* monoclinic ZrO2 [P21/c], Nb on Zr's site next to Y on Zr's site, charge +1, spin 1/2, about C1 symmetry, nucleus: Zr with 7 O at 2.07 to 2.19 Å, 2.19 Å from the atom with the most spin: PBEsol on HSE06 geometries (remark: the isotropic part is numerically unsure by about 3 MHz; the isotropic part lacks core polarization) ⁹¹Zr Fermi contact term A_iso 6.54 MHz